Simulation summary

RPBE run on Mo segregant at the N-terminated Rh(111)/TiN(111) coincidence interface, one solute atom per 1.00 nm², matched at 16:13 surface cells, rotated by 13.9°, TiN strained by -0.4% and -0.4% (remark: not checked against measurements; an idealized interface, with no sites tried inside the TiN) finished: solute binding energy at the most stable site relative to a substitutional site in bulk Rh, negative if bound = -0.47 eV
RPBE run on Zn at the Rh(111)/α-Al2O3(0001) coincidence interface with Al-terminated α-Al2O3, one solute atom per 0.75 nm², matched at 3:1 surface cells, rotated by 30°, Al2O3 strained by -2.2% and -2.2% (remark: not checked against measurements; an idealized interface, with no sites tried inside the Al2O3; the cell's two interfaces act on each other across the thin layer) finished: solute binding energy at the most stable site relative to a substitutional site in bulk Rh, negative if bound = -0.25 eV
DFT (r2SCAN) run on In at the Σ11 (113)[1-10] symmetric tilt grain boundary in fcc Rh, substituting on the most compressed Rh site, one solute atom per 0.84 nm² (remark: this method missed its lab check) finished: E_seg relative to a substitutional site in bulk Rh (negative if bound) = 0.04 eV
DFT (r2SCAN) run on In at the Rh/SiO2 coincidence phase boundary, (111) plane of Rh against the O-terminated (0001) plane of α-quartz SiO2, substituting for Rh 1.0 Å from the interface plane, one solute atom per 0.81 nm², matched at 13:4 surface cells, rotated by 13.9°, SiO2 strained by -1.5% and -1.5% (remark: not checked against measurements; an idealized interface, with no sites tried inside the SiO2) finished: E_seg relative to a substitutional site in bulk Rh (negative if bound) = -0.81 eV
DFT (r2SCAN) run on W segregant at the Ta-terminated Rh(111)/WC-type TaN(0001) coincidence interface, substituting on the most open Rh site, one solute atom per 1.00 nm², matched at 16:13 surface cells, rotated by 13.9°, TaN strained by 1.5% and 1.5% (remark: not checked against measurements; an idealized interface, with no sites tried inside the TaN) finished: E_seg relative to a substitutional site in bulk Rh (negative if bound) = 1.12 eV
RPBE+D4 run on W at the Rh(111)/bilayer graphene coincidence interface, one solute atom per 0.81 nm², matched at 13:16 surface cells, rotated by 13.9°, graphene strained by -1.6% and -1.6% (remark: not checked against measurements; an idealized interface, with no sites tried inside the graphene; its dispersion energy is unsure; its electronic state is unsure) finished: solute binding energy at the most stable site relative to a substitutional site in bulk Rh, negative if bound = -0.40 eV
RPBE run on Mg at the metal/ceramic-type coincidence boundary joining Rh(111) to the Si-terminated (111) face of 3C-SiC, one solute atom per 0.75 nm², matched at 4:3 surface cells, rotated by 30°, SiC strained by 0.7% and 0.7% (remark: not checked against measurements; an idealized interface, with no sites tried inside the SiC) finished: solute binding energy at the most stable site relative to a substitutional site in bulk Rh, negative if bound = -0.27 eV
DFT-PBEsol run on solute W at the coherent Rh(111)/Ru(0001) heterointerface, one solute atom per 0.75 nm², matched at 1:1 surface cells, rotated by 0°, Ru strained by -0.6% and -0.6% (remark: not checked against measurements; an idealized interface, with no sites tried inside the Ru) finished: solute binding energy at the most stable site relative to a substitutional site in bulk Rh, negative if bound = 0.16 eV